At the DFT-LDA level, Hf10ZrTiSn4Ge2 (space group Imm2) (remark: doubtful: it includes the strain energy of another functional's geometry) shows an energy relative to the composition-weighted average of Hf5ZrSn2Ge and Hf5TiSn2Ge in their Amm2 forms of 2.894 meV per atom.